[PET-OMat-S+D3(BJ) (machine-learned potential)] monoclinic TeAsBr (P2₁/m, No. 11): heat of formation = -0.34 eV/atom